With r2SCAN meta-GGA, we obtain for O interstitial in amorphous In-Ga-Zn-O (In:Ga:Zn = 1:3:2) (charge -1, with O bonded to Ga at 1.88 Å, Zn at 2.05 Å, Ga at 2.07 Å, Zn at 2.27 Å) (remark: a learned potential made the glass) an AIM charge q(O) of that atom of -1.16 e.